Compound, Symmetry, Functional, Shallow-donor binding energy in the hydrogenic effective-mass approximation [meV], Hydrogenic donor radius [Å], Total (electronic + ionic) dielectric constant ε0 for screening of a point charge
chalcopyrite-type ZnGeP2, -, r2SCAN, 37.8, 15.4, 12.2
monoclinic Ag2TeS3, #9, r2SCAN+rVV10, 46.0, 11.1, 13.9